First-principles data

| crystal | space group | system | functional | formation energy [eV/atom] | expt. |
|---|---|---|---|---|---|
| tetragonal AlCu2Ni2 | I4/mmm | - | GGA-PBEsol | -0.27 | - |
| orthorhombic PtAc2Ge | Amm2 | - | r²SCAN | -1.03 | - |
| Nd3Lu4Mg13 | R3m | - | r²SCAN | -0.10 | - |
| orthorhombic NiPrH4 | Cmcm | - | r²SCAN | -0.53 | - |
| tetragonal Ga4Ir3LiCs2 | I4/mmm | - | GGA-PBE | -0.20 | - |
| Nb8P8HS8 | Cmmm | no spin | r²SCAN | -0.85 | - |
| cubic InCu4Zr | F-43m | - | r²SCAN | -0.16 | - |
| tetragonal Pb2Cs3F11 | I4/mmm | - | r²SCAN | -2.55 | - |
| VRe2Si2 | P4/mbm | - | r²SCAN | -0.14 | - |
| delta-MoN | P63mc | - | r²SCAN | -0.51 | MoN (phase not stated): formation enthalpy = -70 kJ/mol |
| rhombohedral Rh2Y3 | R-3 | - | r²SCAN+rVV10 | -0.74 | - |
| hexagonal Al3YC3 | P63/mmc | - | r²SCAN | -0.43 | - |